Calculated properties

Crystal	experiment	Method	Remark	Result
Cd0.4375Zn0.5625Se/Hg0.1875Zn0.5Cd0.3125Se interface (substrate: Zn0.625Cd0.375Se(001))	-	HSE06 with spin–orbit coupling	-	electron barrier from Cd0.4375Zn0.5625Se into Hg0.1875Zn0.5Cd0.3125Se -0.322 eV; hole barrier from Cd0.4375Zn0.5625Se into Hg0.1875Zn0.5Cd0.3125Se -0.117 eV; computed Eg(Zn0.5625Cd0.4375Se) 1.80 eV; computed Eg(Hg0.1875Zn0.5Cd0.3125Se) 1.36 eV
GaSb/In0.625Al0.1875Ga0.1875As0.75Sb0.25 on GaSb(001)	-	HSE06 with spin–orbit coupling	-	electron barrier from GaSb into In0.625Al0.1875Ga0.1875As0.75Sb0.25 -0.558 eV; hole barrier from GaSb into In0.625Al0.1875Ga0.1875As0.75Sb0.25 0.415 eV; computed Eg(GaSb) 0.589 eV; computed Eg(In0.625Al0.1875Ga0.1875As0.75Sb0.25) 0.446 eV
Hg0.625Zn0.375S0.6875Se0.3125/Zn0.5625Hg0.4375Se interface (substrate: InP(001))	-	HSE06 with spin–orbit coupling	-	electron barrier from Hg0.625Zn0.375S0.6875Se0.3125 into Zn0.5625Hg0.4375Se 0.210 eV; hole barrier from Hg0.625Zn0.375S0.6875Se0.3125 into Zn0.5625Hg0.4375Se -0.129 eV; computed Eg(Hg0.625Zn0.375S0.6875Se0.3125) 0.905 eV; computed Eg(Hg0.4375Zn0.5625Se) 0.986 eV
In0.3125Al0.375Ga0.3125As/In0.8125Ga0.1875As0.1875P0.8125 interface (substrate: InP(001))	-	HSE06 with spin–orbit coupling	-	electron barrier from In0.3125Al0.375Ga0.3125As into In0.8125Ga0.1875As0.1875P0.8125 -0.160 eV; hole barrier from In0.3125Al0.375Ga0.3125As into In0.8125Ga0.1875As0.1875P0.8125 0.170 eV; computed Eg(In0.3125Al0.375Ga0.3125As) 1.18 eV; computed Eg(In0.8125Ga0.1875As0.1875P0.8125) 1.19 eV
Ga0.1875Al0.8125Sb/AlSb0.6875As0.3125 interface (substrate: InAs(110))	-	HSE06 with spin–orbit coupling	-	electron barrier from Ga0.1875Al0.8125Sb into AlSb0.6875As0.3125 -0.0764 eV; hole barrier from Ga0.1875Al0.8125Sb into AlSb0.6875As0.3125 0.252 eV; computed Eg(Al0.8125Ga0.1875Sb) 1.31 eV; computed Eg(AlAs0.3125Sb0.6875) 1.48 eV
ZnTe/In0.125Al0.875As0.125P0.0625Sb0.8125 on GaAs0.125Sb0.875(110)	-	HSE06 with spin–orbit coupling	this method failed a lab check: barrier for electrons	electron barrier from ZnTe into In0.125Al0.875As0.125P0.0625Sb0.8125 -0.243 eV
Ga0.8125In0.1875As/Al0.625Ga0.375As0.875P0.125 interface (substrate: GaAs(001))	-	HSE06 with spin–orbit coupling	-	electron barrier from Ga0.8125In0.1875As into Al0.625Ga0.375As0.875P0.125 0.437 eV; hole barrier from Ga0.8125In0.1875As into Al0.625Ga0.375As0.875P0.125 0.477 eV; computed Eg(In0.1875Ga0.8125As) 1.03 eV; computed Eg(Al0.625Ga0.375As0.875P0.125) 1.95 eV
Ge0.90625Si0.09375/Mg0.75Cd0.25S interface (substrate: GaAs(110))	-	HSE06 with spin–orbit coupling	this method failed a lab check: barrier for electrons	electron barrier from Ge0.90625Si0.09375 into Mg0.75Cd0.25S 0.0802 eV
In0.9375Al0.0625As0.875Sb0.125/In0.0625Al0.5Ga0.4375As0.4375Sb0.5625 on GaSb(001)	-	HSE06 with spin–orbit coupling	-	electron barrier from In0.9375Al0.0625As0.875Sb0.125 into In0.0625Al0.5Ga0.4375As0.4375Sb0.5625 0.854 eV; hole barrier from In0.9375Al0.0625As0.875Sb0.125 into In0.0625Al0.5Ga0.4375As0.4375Sb0.5625 -0.140 eV; computed Eg(In0.9375Al0.0625As0.875Sb0.125) 0.250 eV; computed Eg(In0.0625Al0.5Ga0.4375As0.4375Sb0.5625) 0.964 eV
β-Ga1.25Al0.75O3/β-Ga1.75Al0.25O3 interface (substrate: β-Al1.25In0.5Ga0.25O3(010))	-	a dielectric-dependent hybrid with spin–orbit coupling	-	electron barrier from β-Ga1.25Al0.75O3 into β-Ga1.75Al0.25O3 -0.518 eV; computed Eg(β-Ga1.25Al0.75O3) 5.71 eV; computed Eg(β-Ga1.75Al0.25O3) 5.20 eV
MgS0.9375Te0.0625/ZnSe on GaAs(001)	-	HSE06 with spin–orbit coupling	-	electron barrier from MgS0.9375Te0.0625 into ZnSe -0.492 eV; hole barrier from MgS0.9375Te0.0625 into ZnSe -0.821 eV; computed Eg(MgS0.9375Te0.0625) 3.63 eV; computed Eg(ZnSe) 2.32 eV
GaAs/AlAs interface (substrate: Al0.8125Ga0.1875As(001))	the interface of GaAs with AlAs: conduction band offset = 0.29 eV (AlAs's edge is the higher, 300 K), valence band offset = 0.5 eV (GaAs's edge is the higher)	HSE06 with spin–orbit coupling	-	electron barrier from GaAs into AlAs 0.112 eV; hole barrier from GaAs into AlAs 0.601 eV; computed Eg(GaAs) 1.28 eV; computed Eg(AlAs) 1.99 eV
Ga0.6875Al0.3125As/GaP0.6875As0.3125 interface (substrate: GaAs(001))	-	HSE06 with spin–orbit coupling	-	electron barrier from Ga0.6875Al0.3125As into GaP0.6875As0.3125 -0.0620 eV; hole barrier from Ga0.6875Al0.3125As into GaP0.6875As0.3125 0.000578 eV; computed Eg(Al0.3125Ga0.6875As) 1.72 eV; computed Eg(GaAs0.3125P0.6875) 1.66 eV
LaScO3/KSb0.25Ta0.75O3 interface (substrate: KSb0.25Ta0.75O3(001))	-	a dielectric-dependent hybrid with spin–orbit coupling	this method failed a lab check: barrier for electrons	electron barrier from LaScO3 into KSb0.25Ta0.75O3 -2.54 eV
Ga0.0625In0.9375As/In0.125Al0.875As0.6875P0.3125 interface (substrate: In0.9375Ga0.0625P(001))	-	HSE06 with spin–orbit coupling	-	electron barrier from Ga0.0625In0.9375As into In0.125Al0.875As0.6875P0.3125 0.753 eV; hole barrier from Ga0.0625In0.9375As into In0.125Al0.875As0.6875P0.3125 0.547 eV; computed Eg(In0.9375Ga0.0625As) 0.348 eV; computed Eg(In0.125Al0.875As0.6875P0.3125) 1.65 eV
SrSnO3/SrSn0.75Hf0.25O3 interface (substrate: LaScO3(001))	-	a dielectric-dependent hybrid with spin–orbit coupling	this method failed a lab check: barrier for electrons	electron barrier from SrSnO3 into SrSn0.75Hf0.25O3 1.05 eV
GaSb/AlSb0.9375As0.0625 interface (substrate: AlP0.0625Sb0.9375(001))	-	HSE06 with spin–orbit coupling	-	electron barrier from GaSb into AlSb0.9375As0.0625 0.449 eV; hole barrier from GaSb into AlSb0.9375As0.0625 0.503 eV; computed Eg(GaSb) 0.568 eV; computed Eg(AlAs0.0625Sb0.9375) 1.52 eV
GaAs0.3125P0.6875/Al0.75Ga0.25P on AlAs0.125P0.875(001)	-	HSE06 with spin–orbit coupling	-	electron barrier from GaAs0.3125P0.6875 into Al0.75Ga0.25P -0.518 eV; hole barrier from GaAs0.3125P0.6875 into Al0.75Ga0.25P 0.648 eV; computed Eg(GaAs0.3125P0.6875) 2.05 eV; computed Eg(Al0.75Ga0.25P) 2.18 eV
Cd0.4375Zn0.5625Se/Zn0.8125Cd0.125Mg0.0625S0.125Se0.875 interface (substrate: MgS(001))	-	HSE06 with spin–orbit coupling	-	electron barrier from Cd0.4375Zn0.5625Se into Zn0.8125Cd0.125Mg0.0625S0.125Se0.875 0.332 eV; hole barrier from Cd0.4375Zn0.5625Se into Zn0.8125Cd0.125Mg0.0625S0.125Se0.875 0.177 eV; computed Eg(Zn0.5625Cd0.4375Se) 1.76 eV; computed Eg(Zn0.8125Cd0.125Mg0.0625S0.125Se0.875) 2.27 eV
Si0.25Ge0.65625Sn0.09375/Si0.53125Ge0.46875 on Ge(110)	-	HSE06 with spin–orbit coupling	-	electron barrier from Si0.25Ge0.65625Sn0.09375 into Si0.53125Ge0.46875 -0.144 eV; hole barrier from Si0.25Ge0.65625Sn0.09375 into Si0.53125Ge0.46875 0.318 eV; computed Eg(Si0.25Ge0.65625Sn0.09375) 0.709 eV; computed Eg(Si0.53125Ge0.46875) 0.884 eV
Al0.3125In0.6875As/InAs interface (substrate: InP(001))	-	HSE06 with spin–orbit coupling	-	electron barrier from Al0.3125In0.6875As into InAs -0.439 eV; hole barrier from Al0.3125In0.6875As into InAs -0.245 eV; computed Eg(In0.6875Al0.3125As) 1.00 eV; computed Eg(InAs) 0.319 eV
LaSc0.5Ga0.5O3/YLuO3 interface (substrate: BaTiO3(001))	-	a dielectric-dependent hybrid with spin–orbit coupling	this method failed a lab check: barrier for electrons	electron barrier from LaSc0.5Ga0.5O3 into YLuO3 0.337 eV
Ga0.125In0.875As/AlSb0.1875As0.8125 interface (substrate: InP(001))	-	HSE06 with spin–orbit coupling	-	electron barrier from Ga0.125In0.875As into AlSb0.1875As0.8125 0.808 eV; hole barrier from Ga0.125In0.875As into AlSb0.1875As0.8125 0.313 eV; computed Eg(In0.875Ga0.125As) 0.369 eV; computed Eg(AlAs0.8125Sb0.1875) 1.49 eV
Mg0.5Hg0.5Te/CdTe0.8125S0.1875 interface (substrate: CdTe0.8125S0.1875(001))	-	HSE06 with spin–orbit coupling	-	electron barrier from Mg0.5Hg0.5Te into CdTe0.8125S0.1875 -0.0520 eV; hole barrier from Mg0.5Hg0.5Te into CdTe0.8125S0.1875 0.0612 eV; computed Eg(Hg0.5Mg0.5Te) 1.18 eV; computed Eg(CdS0.1875Te0.8125) 1.19 eV
Hg0.6875Mg0.3125Te/CdTe on CdTe(001)	-	HSE06 with spin–orbit coupling	-	electron barrier from Hg0.6875Mg0.3125Te into CdTe 0.574 eV; hole barrier from Hg0.6875Mg0.3125Te into CdTe 0.168 eV; computed Eg(Hg0.6875Mg0.3125Te) 0.524 eV; computed Eg(CdTe) 1.27 eV
Ga0.875Al0.125As/Ga0.8125In0.1875As interface (substrate: GaAs(110))	-	HSE06 with spin–orbit coupling	-	electron barrier from Ga0.875Al0.125As into Ga0.8125In0.1875As -0.212 eV; hole barrier from Ga0.875Al0.125As into Ga0.8125In0.1875As -0.172 eV; computed Eg(Al0.125Ga0.875As) 1.44 eV; computed Eg(In0.1875Ga0.8125As) 1.06 eV
ZnO/Mg0.25Zn0.75O on ZnO(0001)	-	HSE06 with spin–orbit coupling	-	electron barrier from ZnO into Mg0.25Zn0.75O 0.335 eV; computed Eg(ZnO) 2.47 eV; computed Eg(Mg0.25Zn0.75O) 3.04 eV
YInO3/Y0.5Bi0.5Ga0.75Lu0.25O3 interface (substrate: Y0.5Bi0.5Ga0.75Lu0.25O3(001))	-	a dielectric-dependent hybrid with spin–orbit coupling	this method failed a lab check: barrier for electrons	electron barrier from YInO3 into Y0.5Bi0.5Ga0.75Lu0.25O3 -0.118 eV
Ge/Ge0.03125Si0.96875 interface (substrate: Ge(001))	-	HSE06 with spin–orbit coupling	-	electron barrier from Ge into Ge0.03125Si0.96875 -0.748 eV; hole barrier from Ge into Ge0.03125Si0.96875 0.492 eV; computed Eg(Ge) 0.716 eV; computed Eg(Si0.96875Ge0.03125) 0.460 eV
AlAs/AlSb0.125As0.875 interface (substrate: AlAs(001))	-	HSE06 with spin–orbit coupling	-	electron barrier from AlAs into AlSb0.125As0.875 -0.0481 eV; hole barrier from AlAs into AlSb0.125As0.875 -0.298 eV; computed Eg(AlAs) 1.99 eV; computed Eg(AlAs0.875Sb0.125) 1.65 eV
In0.1875Ga0.8125As0.1875P0.8125/GaP0.4375As0.5625 interface (substrate: GaAs(001))	-	HSE06 with spin–orbit coupling	-	electron barrier from In0.1875Ga0.8125As0.1875P0.8125 into GaP0.4375As0.5625 -0.0259 eV; hole barrier from In0.1875Ga0.8125As0.1875P0.8125 into GaP0.4375As0.5625 -0.168 eV; computed Eg(In0.1875Ga0.8125As0.1875P0.8125) 1.87 eV; computed Eg(GaAs0.5625P0.4375) 1.67 eV
In0.3125Al0.375Ga0.3125As/InP on InP(110)	-	HSE06 with spin–orbit coupling	-	electron barrier from In0.3125Al0.375Ga0.3125As into InP -0.0402 eV; hole barrier from In0.3125Al0.375Ga0.3125As into InP 0.312 eV; computed Eg(In0.3125Al0.375Ga0.3125As) 1.11 eV; computed Eg(InP) 1.38 eV